| crystal | system | method | remark | energy released on trapping interstitial fluorine from 7.0 Å inside the silicon (positive if bound, Fermi energy at the silicon valence band top) [eV] | binding energy E_b vs. F_i located 7.0 Å into the Si (E_F at mid-gap of Si, positive = bound) [eV] | binding energy relative to interstitial F at a depth of 7.0 Å in the Si (positive if bound) with the Fermi level at the Si conduction band minimum [eV] |
|---|---|---|---|---|---|---|
| a Si dangling bond (backed by two Si and one O) with added F near the interface of SiO2 on Si(001) | 1.3 Å into the Si from interface 1 | r2SCAN | one site in one model; the site was built around H, so may be tight; a lower structure may be missing; not checked against measurements | 3.19 | 3.57 | 3.62 |